WC gives LiOsF6 in R-3, rhombohedral a mean atomic volume of 13.0 Å^3/atom.
rMS-RPBEl gives Fe3Ni in Cmmm, orthorhombic (remark: doubtful: it includes the strain energy of another functional's geometry) an E_form of 0.00 eV/atom.